Simulation summary

reaction CH2CH(C)O* + O* → CHCH(C)O* + OH* on the Mo(111) surface by rev-vdW-DF2 → r(C···H) of the scissile bond in the transition structure 1.46 angstrom, dTS(H-O), forming bond 1.20 angstrom, ν_imag of the transition state (magnitude, slab frozen) 1397 1/cm, Bader charge on the adsorbate in the transition state (net) -2.90 e, E_ZPE(TS) − E_ZPE(IS) -0.13 eV
dissociation step cyclo[CH2CHCHCHCHCH]_ads → C6H6_ads + H_ads on the Ru(0001) slab by rev-vdW-DF2 → r(C···H) of the scissile bond in the transition structure 1.60 angstrom, ν_imag of the transition state (magnitude, slab frozen) 926 1/cm, Bader charge on the adsorbate in the transition state (net) -0.39 e, E_ZPE(TS) − E_ZPE(IS) -0.14 eV
HCOOH* → COOH* + H* on Rh(111) already carrying 6.0 × 10¹⁴ Cl adatoms/cm², 1.01 nm² cell by rev-vdW-DF2 → r(C···H) of the scissile bond in the transition structure 1.32 angstrom, ν_imag of the transition state (magnitude, slab frozen) 111 1/cm, Bader charge on the adsorbate in the transition state (net) -0.09 e, E_ZPE(TS) − E_ZPE(IS) -0.11 eV
decomposition of surface-bound CH3NHC to surface-bound CH2NHC and hydrogen adatom on Ir(111) by rev-vdW-DF2 → r(C···H) of the scissile bond in the transition structure 1.79 angstrom, ν_imag of the transition state (magnitude, slab frozen) 534 1/cm, Bader charge on the adsorbate in the transition state (net) -0.10 e, E_ZPE(TS) − E_ZPE(IS) -0.13 eV